Within r²SCAN on r²SCAN+rVV10 geometries, an F atom (bonded to C; F-C 1.37 Å; one of 3 alike) of intact adsorbed hexafluoroacetylacetone (enol) on fluorinated m-HfO2(001) with 7.6 bridging F/nm² (adsorbed at a surface density of 0.95 × 10¹⁴ per cm²) (remark: one of several forms of this termination; the surface is metastable, as it has a lower form; at best metastable, as a reacted form is lower) is found to have a Bader atomic charge q(F) in the electronic ground state of -0.67 e, an atoms-in-molecules (AIM) charge on F with the core vacancy present and its charge counted of 0.05 e, an increase in the adsorbate's Bader electron population with the core hole (an overestimate of the charge transfer) of 0.10 and a spread of initial-state F 1s binding-energy shifts over like sites (maximum minus minimum) of 0.07 eV.